DFT results

HSE06 run on TiV2O7 in Pa-3 finished: E_f = -2.65 eV atom⁻¹
DD-r2SCANH with spin-orbit coupling run on magnesium zinc sulfide MgZnS2 in P-4m2, no. 115 finished: theoretical bandgap energy = 4.62 eV
the study of doping limits (r2SCAN, against HSE06's band edges) run on molybdenum nitride MoN2 in P-6m2, no. 187 finished: CBM energy minus n-type Fermi-level pinning energy = -0.86 eV, p-type pinning energy relative to the VBM = -1.76 eV, lower of the two doping limits, each measured into the gap from its band edge = -1.76 eV
r²SCAN run on Ti-Zn compound Ti3Zn in P63/mmc, no. 194 finished: E_f = -0.10 eV atom⁻¹
r²SCAN run on MgCr2Se4 in Fd-3m, (100) surface finished: surface formation energy = 0.65 J m⁻²
r²SCAN run on Ti-Al compound Ti3Al in P63/mmc, no. 194, (0001) surface (remark: on (0001), next to Ti) finished: r2SCAN E_act for H2O_ads dissociation = 0.08 eV, r²SCAN transition state energy for dissociative chemisorption of H2O = -0.869 eV
HSE06 run on In18Mo2O30(SO6) in P-3 finished: theoretical band gap in the presence of spin-orbit coupling = 3.00 eV, density = 6.98 g/cm3, decomposition energy (negative if stable) = 102 meV per atom
the tool for HSE06 with many-body dispersion run on CdI2-type TiTe2, scheme: MBD-FI, parts: layers finished: exfoliation energy (HSE06, no vdW correction) = 0.0 meV/Å^2